Compound; Case; Theory; Remark; Fermi-level-independent charge state in the band gap of amorphous InGaZn4O7 [e]
interstitial-type H defect near the boundary of non-crystalline HfO2 on non-crystalline InGaZn4O7; 0.7 Å into the amorphous HfO2 from interface 2, bonded to 1 O at charge +1, bonded to 1 In + 1 Zn at charge -1; TASK; "one site in one model; shallow levels aren't counted"; 1